Calculated properties

r2SCAN run on oxygen vacancy (V_O) close to the interface between amorphous Y₂O₃ and amorphous SiO₂, 0.7 Å into the amorphous Y2O3 from interface 1, total charge +1, reaction: H in the O vacancy → the vacancy + H on a nearby anion (remark: one path at one site in one model; not checked against measurements) finished: forward barrier = 2.85 eV
transition-state theory on HSE06-D3(BJ)//r²SCAN+rVV10 run on amorphous Si₃N₄ with 4.3 NH₂ and 4.3 NH per 100 Å² of surface, WOCl4 adsorbed, 1.16 nm² of surface per supercell (remark: not checked against measurements; includes a surface proton's move; one patch of a glass that a learned potential made; the slab has a lower form) finished: Arrhenius activation energy of molecular desorption (250 °C) = 2.19 eV, log10 of the rate constant of molecular desorption in s⁻¹ (150 °C) = -7.6, log10 of the rate constant of molecular desorption in s⁻¹ (250 °C) = -2.6, log10 of the rate constant of molecular desorption in s⁻¹ (350 °C) = 0.8, log10 of the rate constant of molecular desorption in s⁻¹ (450 °C) = 3.2
one-shot HSE06 on r²SCAN+rVV10 orbitals and geometries run on vacuum-separated HfO₂ (110) slab containing 8 cation layers and constructed from the monoclinic structure (space group P21/c), each surface carrying 4 added H₂O per 38 Å² (remark: not checked against measurements) finished: energy relative to the bulk monoclinic (P21/c) phase and free H2O at 0 K = -138.5 meV per cation
RPBE//r²SCAN+rVV10 run on bare α-Al2O3(0001), reaction Al* + 3 Hdmae(g) → Al vacancy holding 3 H + Al(dmae)3(g) (dmae = 2-dimethylaminoethoxide) at a top Al atom (originally bonded to 3 O), 1.37 nm² cell (remark: r2SCAN+rVV10 missed its lab check on which materials etch) finished: overall reaction energy per atom removed = -0.90 eV
LAK on r²SCAN geometries run on In-Ga-Zn oxide (amorphous, 1:1:4 metal atomic ratio), O atom (bonded to 1 In and 3 Zn; 3.00 Å from the defect) at an O vacancy (charge 0; the missing O was bonded to 4 Zn; nearest metals Zn at 1.5 Å, Zn at 1.8 Å, Zn at 1.9 Å, Zn at 2.8 Å and Zn at 3.3 Å) (remark: such values missed their lab check; a learned potential made the glass) finished: quadrupole coupling C_Q of ¹⁷O = 2.47 MHz
PBE0-D3(BJ)//ωB97X-D3(BJ) run on gaseous RuOBr4, name: tetrabromooxoruthenium (remark: not checked against measurements) finished: vertical ionization energy = 9.34 eV, adiabatic ionization energy (the cation is rearranged) = 9.24 eV, vertical electron affinity = 3.72 eV, adiabatic electron affinity = 4.30 eV, anion vertical detachment energy = 4.62 eV
LDA run on RP-phase Ca₄Ti₃O₁₀, stress-free, space group P21/c, the ideal Ruddlesden-Popper cell's axes a ≤ b, single domain at 0 K and fixed strain (remark: the same calculation in r2SCAN+rVV10 missed its lab check; the Ruddlesden-Popper cell can't hold tilts that may lower it) finished: permittivity between fields of ±1 MV/cm (along b) = 95.5, polarization induced by 1 MV/cm (along b) = 8.37 μC/cm², energy density stored at 1 MV/cm (along b) = 3.96 J/cm³
LAK on r²SCAN geometries run on amorphous InGaZnO4 of low density (5.53 g/cm³), 24 In atoms, defect-free, quenched sample 1 (remark: such values missed their lab check, which had only other elements; a learned potential made the glass) finished: mean size of the quadrupole coupling C_Q of ¹¹⁵In (over all) = 203 MHz, mean size of the quadrupole coupling C_Q of ¹¹⁵In (over the 11 bonded to 5 O) = 223 MHz, mean size of the quadrupole coupling C_Q of ¹¹⁵In (over the 13 bonded to 6 O) = 185 MHz
r²SCAN+rVV10//rev-vdW-DF2 run on CH₃CH* → CH₃* + CH* on the Si-terminated HfSi(210) surface (b < c < a) (remark: the same calculation in rev-vdW-DF2 missed its lab check) finished: activation barrier from the adsorbed reactant = 1.64 eV
HSE06 + transition-state theory with r²SCAN prefactors run on interstitial H in amorphous In-Ga-Zn oxide (In:Ga:Zn = 2:1:2), 161-atom sample no. 6 (remark: a learned potential made the glass; the activation energy is too high, to judge by measurements) finished: activation energy of the defect's diffusivity (charge +1, 100 to 400 °C) = 1.33 eV, log10 of the diffusivity's Arrhenius prefactor in cm²/s (charge +1, 100 to 400 °C) = -1.5
unimolecular rate theory on PBE0-D3(BJ) run on gaseous CFCOH, p = 10 Pa, p(N₂) = 100 Pa (remark: the same calculation in ωB97M-V missed its lab check on main-group rates; faster routes may be missing) finished: log10 of an upper bound on the total one-step unimolecular decomposition rate in s⁻¹ (100 °C) = -22.1, log10 of an upper bound on the total one-step unimolecular decomposition rate in s⁻¹ (200 °C) = -14.7, log10 of an upper bound on the total one-step unimolecular decomposition rate in s⁻¹ (300 °C) = -10.1, log10 of an upper bound on the total one-step unimolecular decomposition rate in s⁻¹ (400 °C) = -6.8, temperature at which an upper bound on the total one-step unimolecular decomposition rate reaches 0.01 s⁻¹ = 645 °C
RPBE//rev-vdW-DF2 run on the reaction AlH2(Me-amd)* → AlH(Me-amd)* + H* on Al/Co-terminated CoAl(110), Me-amd: N,N'-dimethylacetamidinate (remark: this method puts whole depositions too far uphill) finished: reaction energy (each species adsorbed separately) = -0.10 eV
PBEsol on HSE06 geometries run on bixbyite In₂O₃ in #206, point defect Oᵢ, charge -1, spin 1/2, about C1 symmetry, nucleus: In with 7 O at 2.15 to 2.33 Å, 2.15 Å from the atom with the most spin (remark: this charge is never the stable one; the isotropic part lacks core polarization) finished: isotropic ¹¹⁵In hyperfine coupling a = -124 MHz, axial ¹¹⁵In hyperfine coupling b (A∥ = a + 2b) = -2.10 MHz
r²SCAN+rVV10 run on polar orthorhombic ZrO₂ whose cation sites are 6.25% Gd and 3.12% Si, with 1.56% of the O sites vacant to compensate, zero stress, single Zr₂₉Gd₂SiO₆₃ SQS, lowest-energy unconstrained switching path found, 32 f.u. reversed (remark: not checked against measurements; its saddle is one of uniform reversal) finished: switching barrier = 35.9 meV per formula unit
harmonic transition-state theory on RPBE//rev-vdW-DF2 run on the reaction MoO2Cl2* + SiH3* → MoO2Cl* + SiH3Cl* on Si-terminated hexagonal MoSi2(10-11) (remark: further bonds break past the saddle) finished: log10 of the forward rate constant in s⁻¹ (200 °C, per site at unit coverages) = -0.4, log10 of the forward rate constant in s⁻¹ (300 °C, per site at unit coverages) = 1.9, log10 of the forward rate constant in s⁻¹ (400 °C, per site at unit coverages) = 3.4, log10 of the backward rate constant in s⁻¹ (300 °C, per site at unit coverages) = 1.5
B2GP-PLYP-D3(BJ)//ωB97X-D3(BJ) run on loss of Br⁻ from MoO₂Br₂ on gas-phase electron attachment to leave neutral MoO₂Br (remark: not checked against measurements) finished: thermochemical threshold energy at 0 K = 0.58 eV
r²SCAN+rVV10 run on bare tungsten(110), reaction Ru(EtCp)2 → C14H17Ru* + H* (by C-H scission; Ru(EtCp)2 = bis(ethylcyclopentadienyl)ruthenium) at a full inhibitor layer of butanethiol (bound by BuSH → C4H9* + S* + ½ H2; 2.7 per nm²), 1.48 nm² of surface per supercell (remark: an unconfirmed saddle; the inhibitors move aside, over an unknown barrier) finished: reacting C-H distance at the transition state = 1.33 Å, reacting H-W distance at the transition state = 2.86 Å, reacting C-W distance at the transition state = 2.49 Å
PBEsol run on the Σ75 (7-51)[11-2] symmetric tilt grain boundary in bcc Mo (remark: the same calculation in r2SCAN missed its lab check) finished: grain boundary energy = 2.014 J/m²
B2GP-PLYP-D3(BJ)//ωB97X-D3(BJ) run on the gas-phase dissociative electron attachment e⁻ + ZnCl2(PH3) → ZnCl2⁻ + PH3 (remark: not checked against measurements) finished: thermochemical threshold energy at 0 K = -0.64 eV
PBEsol ΔSCF on r²SCAN+rVV10 geometries run on bare NiAl (110) substrate, Al atom (bonded to 3 C, and to 2 Ni and Al of the surface) of intact adsorbed AlMe3, adsorbed at an areal density of 1.08/nm² (remark: its lab check passed, but had no case like this; its calibration, in a metal, may not carry over) finished: core-level Al 2p3/2 binding energy (from the Fermi level, calibrated to one measured line) = 72.37 eV
PBEsol ΔSCF on r²SCAN+rVV10 geometries run on clean monoclinic ZrO₂(-111) slab, surface O atom (bonded to 3 Zr, and to Si of the adsorbate; 0.2 Å below the adsorbate-free surface's top heavy atom) beside reacted Si2Cl6 (split into Cl4Si2 (on O and Zr) and 2 × Cl (on Zr)), adsorbed at an areal density of 0.75/nm² (remark: its lab check passed, but had no case like this; other products may be lower) finished: core-level O 1s binding energy (from the vacuum level of the adsorbate-free surface, calibrated to one measured line) = 537.10 eV, core-level O 1s binding-energy shift (relative to the substrate's own line) = 1.76 eV
rev-vdW-DF2 run on N₂H₄(ads) on TiN(100) with N/Ti termination (remark: this method missed its lab check on binding energies) finished: harmonic free energy of adsorption at 10 Pa (200 °C) = 0.20 eV, harmonic free energy of adsorption at 10 Pa (300 °C) = 0.45 eV, harmonic free energy of adsorption at 10 Pa (400 °C) = 0.70 eV
DD-RSH-CAM + a hydrogenic model with r²SCAN's band mass run on 2H-WS2 in P63/mmc, interstitial Li (remark: a lower state may be missing; this method missed its lab check) finished: transition level above valence band (+1/0) = 1.54 eV, transition level below conduction band (+1/0) = 0.08 eV
rev-vdW-DF2 run on CH overlayer on Rh(211), slab area 1.07 × 10⁻¹⁴ cm² per cell finished: mean formation energy per adsorbate (13.1 per nm², against CH4(g) and H2(g)) = 1.18 eV, mean formation energy per adsorbate (15.0 per nm², against CH4(g) and H2(g)) = 1.38 eV, mean formation energy per adsorbate (15.9 per nm², against CH4(g) and H2(g)) = 1.47 eV, mean formation energy per adsorbate (16.9 per nm², against CH4(g) and H2(g)) = 1.57 eV